| Compound | Symmetry | Functional | Result |
|---|---|---|---|
| Co3 Mn2 Zn1 | Cmmm | r2SCAN | average Bader charge of Mn 0.45 e; average Bader charge of Co -0.31 e; average Bader charge of Zn 0.01 e |
| TiNbMo2 | Fm-3m | r2SCAN | average Bader charge of Ti 1.15 e; average Bader charge of Nb 0.42 e; average Bader charge of Mo -0.79 e |
| C7H7N3O6 | P-1 | r2SCAN+rVV10 | average Bader charge of C 0.79 e; average Bader charge of H 0.40 e; average Bader charge of O -1.00 e; average Bader charge of N -0.78 e |
| ordered NiIn0.2Al0.8 | P4/mmm | r2SCAN | average Bader charge of Ni -1.56 e; average Bader charge of In 0.32 e; average Bader charge of Al 1.87 e |
| B3 Ir4 Mg1 | Pmmm | r2SCAN | average Bader charge of Mg 1.62 e; average Bader charge of Ir -0.60 e; average Bader charge of B 0.26 e |
| Cr1 F6 K1 Mg1 | P-31c | r2SCAN+U | average Bader charge of K 0.92 e; average Bader charge of Mg 1.79 e; average Bader charge of Cr 2.05 e; average Bader charge of F -0.79 e |
| B2 C1 Yb1 | P42/mbc | r2SCAN | average Bader charge of Yb 1.56 e; average Bader charge of B 0.46 e; average Bader charge of C -2.48 e |
| Sc2TaWC4 | P2/m | r2SCAN | average Bader charge of Sc 1.72 e; average Bader charge of Ta 2.09 e; average Bader charge of W 1.84 e; average Bader charge of C -1.84 e |
| Ga4 Pu1 | Imma | r2SCAN | average Bader charge of Pu 1.12 e; average Bader charge of Ga -0.28 e |
| Am1 Cl6 Fr1 | R-3m | r2SCAN+rVV10 | average Bader charge of Fr 0.91 e; average Bader charge of Am 2.14 e; average Bader charge of Cl -0.51 e |
| Cl4 In1 Li1 | C2/m | r2SCAN+rVV10 | average Bader charge of Li 0.91 e; average Bader charge of In 1.73 e; average Bader charge of Cl -0.66 e |
| K3PtP2 | C2/c | r2SCAN+rVV10 | average Bader charge of K 0.76 e; average Bader charge of Pt -0.89 e; average Bader charge of P -0.69 e |
| Al2 La2 Sc1 | P4/mbm | r2SCAN | average Bader charge of La 1.10 e; average Bader charge of Sc 0.84 e; average Bader charge of Al -1.52 e |
| CaAlTaO5 | P21/c | r2SCAN | average Bader charge of Ca 1.65 e; average Bader charge of Al 2.56 e; average Bader charge of Ta 3.08 e; average Bader charge of O -1.46 e |
| Be1 Ce1 N4 Sc2 | Cmcm | r2SCAN | average Bader charge of Ce 2.03 e; average Bader charge of Be 1.69 e; average Bader charge of Sc 1.89 e; average Bader charge of N -1.88 e |
| Au1 Bi2 Pd5 | Pmma | r2SCAN | average Bader charge of Pd -0.19 e; average Bader charge of Au -0.32 e; average Bader charge of Bi 0.64 e |